| Crystal | System | Theory | Remark | Result |
|---|---|---|---|---|
| substrate-free Hf0.5Zr0.5O2 film with a thickness of 6 cation layers, cut parallel to the (100) plane of the polar Pca21 crystal | polar along c, Hf and Zr alternating plane by plane, 1×2 supercell, clean, 2 Sc replacing Hf and 1 missing O per 51 Å² cell, dopants placed in the subsurface cation layer of the face that had the lower vacuum level prior to doping | LDA on r²SCAN+rVV10 geometries | not checked against measurements; the doped film is only metastable | Sc incorporation energy from bixbyite Sc2O3 with monoclinic HfO2 formed 0.409 eV per Sc; doping-induced change in the vacuum-level step (face with the higher undoped vacuum level minus face with the lower) 0.19 eV |
| substrate-free ZrO2 film with a thickness of 6 cation layers, cut parallel to the (001) plane of the polar Pca21 crystal | [001] polar axis, 1×2 in-plane cell, 2 × (OH⁻ added to the positive side, H⁺ to the negative side), 2 × Zr→Sc substitution and 1 × O vacancy in each 53 Å² cell, dopants at mid-thickness | r²SCAN+rVV10 | not checked against measurements; the doped film is only metastable; includes a lasting rearrangement of the host; includes a rearrangement of a face | Sc incorporation energy from bixbyite Sc2O3 with monoclinic ZrO2 formed 0.210 eV per Sc |